Calculated properties

## tantalum nitride [P6_3/mmc, No. 194]
PBEsol results
remark: without LO-TO splitting
maximum zone-center phonon frequency (no LO-TO splitting): 676 cm⁻¹

## Pd3Si2 [P-6m2, No. 187]
WC results
remark: doubtful: it includes the strain energy of another functional's geometry
E_f: -0.41 eV/atom

## indium sulfide [Cc, No. 9]
r2SCAN results
softest optical mode frequency at q = 0 (negative if unstable): 49.36 cm⁻¹

## InGaS2 [P-6m2], +1.5% uniaxial strain along [0001]
PBE+D3(BJ) results
remark: without LO-TO splitting
maximum zone-center phonon frequency (no LO-TO splitting): 333 cm⁻¹